r2SCAN gives half-Heusler HfPtGe (space group F-43m) a shear modulus of 68 GPa and a Young's modulus of 179 GPa.
r2SCAN gives Ce₄BaO₆ (space group Cmcm, orthorhombic) a volume of 17.0 Å³ per atom.